Within r²SCAN, IrRh2Ni2Al5 [P4/mmm] is found to have a lattice constant a of 2.949 Å, a lattice constant c of 14.59 Å, a density of 8.506 g/cm³, a mean distance to the nearest neighbour of 2.529 Å and a shortest distance between two atoms of 2.494 Å. Within GGA-PBEsol, the (100) surface of Mg2Zn3S4Se [I-4m2] (slab thickness = 3.9 Å) is found to have a calculated smallest direct gap of 2.707 eV. Within HSE06+D3, a two-dimensional crystal of InSe3 [P1] (layer number N = 1) is found to have a mean distance to the nearest neighbour of 2.439 Å, a height between the outermost atoms of 4.604 Å, a lattice constant a of 4.126 Å and a lattice constant b of 8.998 Å. Ni2Co3Cu3Al8 [Amm2] was studied in BEEF-vdW (remark: doubtful: it includes the strain energy of another functional's geometry), where its formation energy equals -0.4 eV/atom. The (101) surface of D1a WNi4 (slab thickness = 6.0 Å) was studied in HSE, where its work function equals 4.8 eV. Hf2VPd9 [P4/mmm] was studied in r²SCAN, where its density of states within about 0.4 eV of the Fermi level equals 0.292 states/eV per atom, its spin polarisation near the Fermi level equals 53.45 % and its largest spin moment on one atom equals 1.958 μB. Within GGA-PBEsol, K on the Sr site in SrZnF4 [C2/c] (1/4 substitution) is found to have a lattice constant a of 7.816 Å, a lattice constant b of 11.54 Å, a lattice constant c of 5.531 Å, a mean distance from the doped site to its 8 nearest neighbours of 2.646 Å and a change in volume per atom of 2.015 %. Within r2SCAN+rVV10, Ge on the N site in aluminum nitride (1/24 substitution) is found to have a net spin moment of the cell of 1 μB and a largest spin moment on one atom of 0.312 μB. A neutral N interstitial in Sc4GeSe3 [I4/mmm] (32-atom cell) was studied in r²SCAN, where its largest shift of a host atom equals 0.370 Å. The (101) surface of V3Cr2Ru [P4/mmm] (slab thickness = 8.3 Å) was studied in GGA-PBEsol, where its work function equals 3.9 eV. Within SevenNet-l3i5 (machine-learned potential), neutral H at an interstitial site in HfNi6Si4 [P-6m2] (33-atom supercell, elemental reference states) is found to have a formation energy of 0.7 eV. Within r²SCAN, In2AsPS6 [Imm2] is found to have a formation energy of -0.2 eV/atom. Within GGA-PBEsol, a neutral Hf monovacancy in Hf4CuS8 [I-4m2] (26-atom supercell, elemental reference states) is found to have a formation energy of 6.2 eV. Mg on the Sn site in L12 Pd3Sn [Pm-3m] (1/8 substitution) was studied in r²SCAN, where its calculated gap between filled and empty levels equals 0.000 eV. MgPt4Ni2Pd2 [Imm2] was studied in HSE, where its calculated band gap equals 0.0 eV. A neutral Ag monovacancy in SrPdAg4 [F-43m] (supercell of 24 atoms) was studied in r²SCAN, where its mean outward shift of the defect site's first shell of neighbours equals 0.015 Å and its largest shift of a host atom equals 0.241 Å.